Within r²SCAN on HSE06 geometries, F on O's site next to Nb on Hf's site in monoclinic HfO2 [P21/c] (charge -1, spin 1/2, on the O site with 3 Hf at a mean 2.08 Å, about C1 symmetry, nucleus: Hf with 7 O at 2.04 to 2.29 Å, 3.31 Å from the atom with the most spin) (remark: hardly checked against measurements for such a metal; this charge is never the stable one; the isotropic part lacks core polarization) is found to have an isotropic ¹⁷⁷Hf hyperfine coupling a of 7.75 MHz and an axial ¹⁷⁷Hf hyperfine coupling b (A∥ = a + 2b) of 0.37 MHz. The (N_O + Sr_Hf) complex in HfZrO4 (HZO) [Pc] (polar orthorhombic phase, Hf and Zr in alternate (001) planes, charge 0, spin 1/2, on the O site with 2 Hf and 1 Zr at a mean 2.11 Å, about C1 symmetry, nucleus: Hf with 7 O at 1.99 to 2.64 Å and 1 N at 2.17 Å, 2.17 Å from the atom with the most spin) was studied in DD-PBE0 on HSE06 geometries (remark: the isotropic part lacks core polarization), where its isotropic ¹⁷⁷Hf hyperfine coupling a equals -14.7 MHz and its axial ¹⁷⁷Hf hyperfine coupling b (A∥ = a + 2b) equals 0.90 MHz. Within DFT-HSE06, the (P_Si + P_Si) complex in zircon-type hafnium silicate (charge +1, spin 1/2, about C1 symmetry, nucleus: Hf with 8 O at 2.10 to 2.37 Å, 3.52 Å from the atom with the most spin) (remark: this charge is never the stable one; the isotropic part lacks core polarization) is found to have an isotropic ¹⁷⁷Hf hyperfine coupling a of -6.70 MHz and an axial ¹⁷⁷Hf hyperfine coupling b (A∥ = a + 2b) of 0.41 MHz. Within DFT-HSE06, the (Hf_Y + H_i) complex in bixbyite yttrium oxide (charge +1, spin 1/2, on the Y site with 6 O at a mean 2.28 Å, about C1 symmetry, nucleus: Hf with 6 O at 2.11 to 2.12 Å, part of the defect, 4.42 Å from the atom with the most spin) (remark: this charge is never the stable one; the isotropic part lacks core polarization) is found to have an isotropic ¹⁷⁷Hf hyperfine coupling a of 5.19 MHz and an axial ¹⁷⁷Hf hyperfine coupling b (A∥ = a + 2b) of 0.58 MHz. The (Ca_Al + Hf_Al) complex in α-alumina [R-3c] (charge +1, spin 1/2, about C1 symmetry, nucleus: Hf with 6 O at 2.00 to 2.07 Å, part of the defect, 5.35 Å from the atom with the most spin) was studied in DD-PBE0 on HSE06 geometries (remark: the isotropic part lacks core polarization), where its isotropic ¹⁷⁷Hf hyperfine coupling a equals -0.12 MHz and its axial ¹⁷⁷Hf hyperfine coupling b (A∥ = a + 2b) equals 0.03 MHz. The (Ge_Si + Hf_Si) complex in β-silicon nitride [P6_3/m] (charge -1, spin 1/2, about C1 symmetry, nucleus: Hf with 5 N at 2.00 to 2.66 Å, part of the defect and with the most spin) was studied in r²SCAN on HSE06 geometries (remark: hardly checked against measurements for such a metal; this charge is never the stable one; the orbital term is left out, and may be large; the isotropic part lacks core polarization), where its isotropic ¹⁷⁷Hf hyperfine coupling a equals 38.0 MHz and its axial ¹⁷⁷Hf hyperfine coupling b (A∥ = a + 2b) equals 14.4 MHz. Hf on Zr's site next to Ti on Zr's site in monoclinic ZrO2 [P21/c] (charge -2, spin 1, about C1 symmetry, nucleus: Hf with 7 O at 2.08 to 2.27 Å, part of the defect, 3.4 Å from the atom with the most spin) was studied in r²SCAN on HSE06 geometries (remark: hardly checked against measurements for such a metal; the isotropic part lacks core polarization), where its isotropic ¹⁷⁷Hf hyperfine coupling a equals 3.21 MHz and its axial ¹⁷⁷Hf hyperfine coupling b (A∥ = a + 2b) equals -0.12 MHz.